Calculated properties

KClF2 in R-3m, Se substituting for Cl, 1 in 8
functional: HSE06
remark: doubtful: it includes the strain energy of another functional's geometry
energy of substitution: 0.43 eV

AuSb3Se3 in No. 11, substitutional Bi on the Sb site (next to 2 Au and 3 Se), 1 of 12 replaced
functional: r2SCAN
energy of substitution: -0.06 eV

ε-Fe5Al8, substitutional Co on the Fe site (12-fold site), 1 of 10 replaced
functional: HSE06
remark: doubtful: it includes the strain energy of another functional's geometry
energy of substitution: -0.45 eV

YRu4Sn6 in I-42m, Bi substituting for Sn (site 1 of 2), 1 in 18
functional: MACE-MPA-0 (machine-learned potential)
energy of substitution: 0.89 eV

zirconium tantalum iridium silicide ZrTa3Ir4Si4 in No. 6, substitutional Mo on the Ta site (next to 6 Ir, 5 Si and 4 Ta), 1 of 6 replaced
functional: rev-vdW-DF2
remark: doubtful: it includes the strain energy of another functional's geometry
energy of substitution: 0.81 eV

Y-Rh-Au compound Y5Rh2Au in No. 69, substitutional Cd on the Au site, 1 of 4 replaced
functional: r2SCAN+SOC
remark: doubtful: it includes the strain energy of another functional's geometry
energy of substitution: 1.26 eV

Nb3Au2 in I4/mmm, Mo substituting for Nb (next to 2 Au and 12 Nb), 1 in 15
functional: TM
remark: doubtful: it includes the strain energy of another functional's geometry
energy of substitution: -0.01 eV

tantalum niobium carbide TaNb5C3 in No. 146, substitutional Mo on the Ta site, 1 of 4 replaced
functional: r2SCAN
energy of substitution: 0.88 eV